Simulation summary

Pt$_3$O$_4$(111) [Pm$\bar{3}$n], t$_{film}$ = 6.4 Å by SOGGA → γ$_{surf}$ 1.68 J m⁻²
TaNbCo(110) [Fmmm], t$_{film}$ = 6.4 Å by MACE-MPA-0 (machine-learned potential) → γ$_{surf}$ 2.48 J m⁻²
Co2Pt3Ni [P-3m1], (0001) surface, 12.9 Å film by PET-OMat-S (machine-learned potential) → γ$_{surf}$ 1.20 J m⁻²
B19′ TiPd(010), t$_{film}$ = 9.0 Å by DFT (r2SCAN) → γ$_{surf}$ 1.94 J m⁻²
Co$_3$CuAl$_2$(110) [P4mm], t$_{film}$ = 3.9 Å by HISS (remark: doubtful: it includes the strain energy of another functional's geometry) → γ$_{surf}$ 1.49 J m⁻²
TaMo$_{10}$(100) [C2/m], t$_{film}$ = 11.2 Å by DFT (PBEsol) → γ$_{surf}$ 3.60 J m⁻²
ZrCoSi(010) [P2$_1$/m], t$_{film}$ = 5.7 Å by DFT (LDA) (remark: doubtful: it includes the strain energy of another functional's geometry) → γ$_{surf}$ 2.77 J m⁻²
Ni2Se3 [R-3c], (0001) surface, 13.0 Å film by DFT (PBEsol) → γ$_{surf}$ 0.23 J m⁻²